Calculated properties

## SrNi₂Sb₂ (P4/nmm), neutral nickel vacancy (VNi) (4-fold site), 30-site supercell
DFT (r2SCAN) results
average outward displacement of the defect's nearest neighbors: 0.065 Å
displacement d_max of the most displaced host atom: 0.116 Å

## SrMg₂O₃ (Immm), (100)-oriented surface, 8.3 Å thick layer
DFT-PBEsol results
electron affinity (EA): 2.26 eV

## MgAgZn₂ (I-4m2), (100)-oriented surface, 8.2 Å thick layer
DFT (r2SCAN) results
mean distance to the closest neighbouring atom: 2.644 Å
z_max − z_min of the slab's atomic positions: 7.163 Å
shortest interatomic distance: 2.504 Å

## Ba₃CaSn₂O₉ (P-3m1), neutral barium vacancy (VBa) (site 2 of 2), 30-atom cell, μi = μi(pure element)
DFT-PBEsol results
formation energy: 9.50 eV

## PdNi₂Sn (P4/mmm), indium atom occupying a tin lattice site (InSn), 25% In substitution
DFT (r2SCAN) results
cell parameter a: 3.853 Å
length of lattice vector c: 3.708 Å
doped-site bond distance d_avg, averaged over the 12 nearest neighbours: 2.698 Å
volumetric strain based on volume per atom: 0.035 %

## 1T-HfTe2 (P-3m1), sheet, 2 layers
rev-vdW-DF2 results
work function Φ: 4.92 eV

## AuSb (R-3m), (11-20)-oriented surface, 8.2 Å thick layer
DFT (r2SCAN) results
surface energy per unit area: 0.47 J/m2

## Pb5SnS3Se3 (Pmm2), N substituting for S (site 1 of 3), 1 in 12
DFT (r2SCAN) results
remark: doubtful
energy of substitution: 3.46 eV